La2FeC2 (space group Pnma) was studied in DFT (r2SCAN), where its mean net atomic charge of La from Bader analysis equals 1.35 e, its mean net atomic charge of Fe from Bader analysis equals 0.31 e and its mean net atomic charge of C from Bader analysis equals -1.51 e.

Within DFT (r2SCAN), Li4CuNpO6 (space group C2) is found to have an electron band mass of 11.00 m_0.

La8Sb3AsTe4 (space group R-3m) was studied in r2SCAN+rVV10, where its calculated Eg^SOC equals 0.00 eV.

Within hybrid DFT (HSE06), CaMgO2 (space group Pnma) is found to have a calculated band gap of 4.98 eV.

CeAcN2I (space group P21/m) was studied in r2SCAN+rVV10, where its average Bader volume per Ce atom equals 20.1 Å^3, its average Bader volume per Ac atom equals 25.8 Å^3, its average Bader volume per N atom equals 16.8 Å^3 and its average Bader volume per I atom equals 49.6 Å^3.

CsGaCrF6 (space group Imma) was studied in r2SCAN+U shifted to the HSE06 gap, where its refractive index in the long-wavelength limit equals 1.49, its high-frequency dielectric constant ε∞ equals 2.21, its real part of the complex refractive index at 589 nm equals 1.50, its Δn(λ → ∞) equals 0.010, its birefringence at 589 nm equals 0.007 and its V-number equals 43.

CrTiTe4 (space group P2/m) was studied in r2SCAN+rVV10, where its C44 equals 7.8 GPa, its C55 equals 7.1 GPa, its C66 equals 17.9 GPa, its C15 equals 0.0 GPa, its C25 equals 0.2 GPa and its C35 equals 0.2 GPa.

Within DFT (r2SCAN), Sc2PdCu2 (space group P4/mbm) is found to have an imaginary dielectric function ε2 (interband only) at 3 eV of 12 and an imaginary dielectric function ε2 (interband only) at 5 eV of 7.5.

RhPt2Cu (space group R-3m) was studied in DFT (r2SCAN), where its modulus of the Rh atomic spin moment with SO coupling equals 0.40 Bohr magnetons and its net μ_spin (SOC) equals 0.61 μB per formula unit.

Within DFT (r2SCAN), HfRhGe (space group P-62m) is found to have a rigidity modulus of 81.9 GPa, a Young modulus of 215 GPa, a Poisson's ratio (μ) of 0.31, a density of 12 g/cm3, a bulk modulus of 192 GPa and a universal anisotropy index A^U of 0.14.

Sc2ZrGa (space group P4/mmm) was studied in DFT (r2SCAN), where its average Bader volume per Sc atom equals 14.1 Å^3, its average Bader volume per Zr atom equals 25.0 Å^3 and its average Bader volume per Ga atom equals 30.7 Å^3.

Pt2CuB (space group Cmcm) was studied in DFT (r2SCAN), where its real permittivity ε′ at 633 nm equals 6.9 and its ε″(633 nm) equals 26.

Within r2SCAN+rVV10 shifted to the HSE06 gap, Cs2AuCl5 (space group I4mm) is found to have a calculated absorption onset relative to the band gap of 0.35 eV, an optical absorption edge at 10 μm⁻¹ (direct transitions only) of 2.06 eV, a coefficient of direct absorption for 589 nm light of 34 per μm and a η_max of an ideal 0.5 μm thick solar cell (direct transitions only) of 14.7 %.

MnInF5 (space group Immm) was studied in r2SCAN+U, where its average Bader volume per Mn atom equals 11.9 Å^3, its average Bader volume per In atom equals 10.8 Å^3 and its average Bader volume per F atom equals 16.8 Å^3.

Within DFT (r2SCAN), Ti4AuGaC2 (space group P-6m2) (remark: metallic, and in good metals electrons carry most of the heat) is found to have an electronic thermal conductivity from the Wiedemann–Franz law at 300 K of 15 W/(m K), a bulk-to-shear modulus ratio of 1.76, a vl of 6.20 km s⁻¹, a speed of sound (transverse waves) of 3.52 km s⁻¹, an average sound speed v_avg of 3.92 km s⁻¹, a Debye temp. of 487 K and a glass limit of κ_lat of 1.3 W/(m K).

Y2NiRuAl (space group Imm2) was studied in DFT (r2SCAN), where its principal component of the electric field gradient at the ruthenium site equals -12.6 ×10²¹ V/m², its asymmetry parameter of the electric field gradient at Ru equals 0.59, its magnitude of e²qQ/h at the Ru site equals 140 MHz, its position of the highest-frequency peak in the ruthenium NQR spectrum equals 39.7 MHz, its principal component of the electric field gradient at the aluminum site equals 3.67 ×10²¹ V/m² and its asymmetry parameter of the electric field gradient at Al equals 0.54.

Ca5Mn4O9 (space group Cm) was studied in r2SCAN+U, where its bulk-to-shear modulus ratio equals 1.91, its vl equals 7.32 km s⁻¹, its speed of sound (transverse waves) equals 4.06 km s⁻¹, its average sound speed v_avg equals 4.52 km s⁻¹, its Debye temp. equals 580 K and its glass limit of κ_lat equals 1.6 W/(m K).

V7Sb3O24 (space group P1) was studied in r2SCAN+U, where its bulk modulus K equals 34 GPa.

ScZrPd2 (space group Cmcm) was studied in DFT (r2SCAN), where its CIELAB lightness L* equals 74, its redness (a*) equals 9, its b* value equals 10 and its chroma C* equals 14.

Within r2SCAN+rVV10, In5Te3 (space group Cmcm) is found to have a reflectance (λ = 450 nm) of 62 %, a reflectance (λ = 550 nm) of 60 %, a reflectance (λ = 633 nm) of 59 % and a reflectance (λ = 650 nm) of 60 %.

Within r2SCAN shifted to the HSE06 gap, RbKCu2F8 (space group I-4) is found to have an optical absorption edge at 1 μm⁻¹ (direct transitions only) of 3.96 eV, a calculated absorption onset relative to the band gap of 0.05 eV, an optical absorption edge at 10 μm⁻¹ (direct transitions only) of 4.68 eV, a coefficient of direct absorption for 589 nm light of 0.00 per μm and a η_max of an ideal 0.5 μm thick solar cell (direct transitions only) of 0.0 %.

Sr2InBi2 (space group Cmc2_1) was studied in r2SCAN+rVV10, where its imaginary dielectric function ε2 (interband only) at 0.5 eV equals 3.0, its imaginary dielectric function ε2 (interband only) at 0.75 eV equals 5.2, its imaginary dielectric function ε2 (interband only) at 1 eV equals 6.8, its imaginary dielectric function ε2 (interband only) at 1.25 eV equals 6.3, its imaginary dielectric function ε2 (interband only) at 1.5 eV equals 6.2 and its imaginary dielectric function ε2 (interband only) at 2 eV equals 15.

Within DFT (r2SCAN), ScZrSn2 (space group P2/c) is found to have a cell volume per atom of 23.4 Å^3/atom.

Y3MgAg3In2 (space group Amm2) was studied in DFT (r2SCAN), where its C44 equals 31.9 GPa, its C55 equals 45.5 GPa and its C66 equals 48.9 GPa.

Within DFT (r2SCAN), SrSO4 (space group Cmcm) is found to have an a-axis electron effective mass of 0.49 m_0, an electron effective mass me* along the c direction of 0.51 m_0 and an electron effective mass along b of 0.54 m_0.

Y2Pd3Ge2 (space group C2/m) was studied in DFT (r2SCAN), where its Y 4d PDOS at EF (states/eV/Y atom) equals 0.59, its Pd 4d PDOS at EF (states/eV/Pd atom) equals 0.20, its Ge 4s PDOS at EF (states/eV/Ge atom) equals 0.024 and its Ge 4p PDOS at EF (states/eV/Ge atom) equals 0.49.

Within DFT (r2SCAN), Pd3Sn2P (space group Cmc21) is found to have an imaginary dielectric function ε2 (interband only) at 3 eV of 15 and an imaginary dielectric function ε2 (interband only) at 5 eV of 7.0.

Ta3Fe2 (space group P4/mmm) was studied in DFT (r2SCAN), where its Fermi-level DOS including spin-orbit effects equals 0.64 per eV per atom and its E_coh (SOC) equals 6.39 eV/atom.

MgRh2In2 (space group P4/mbm) was studied in DFT (r2SCAN), where its mean net atomic charge of Mg from Bader analysis equals 1.53 e, its mean net atomic charge of Rh from Bader analysis equals -1.13 e and its mean net atomic charge of In from Bader analysis equals 0.36 e.

Within DFT (r2SCAN), the 99Ru Mössbauer resonance in ScRuSn4 (space group I4/mcm) is found to have an isomeric shift of ruthenium referred to Ru metal of -0.59 mm/s, a quadrupolar coupling constant at the Ru nucleus of -0.13 mm/s, a principal component of the electric field gradient at the ruthenium site of -1.63 ×10²¹ V/m² and an asymmetry parameter of the electric field gradient at Ru of 0.00.

Within DFT (r2SCAN), Ba3Sr(C2O4)4 (space group P1) is found to have a NN C–O separation of 1.25 Å, a NN Sr–O separation of 2.58 Å and a NN Ba–O separation of 2.72 Å.

Within DFT (r2SCAN), Sc2Ag8Zn (space group C2/m) is found to have a resistivity × MFP, worst axis of 18.3 ×10⁻¹⁶ Ω m².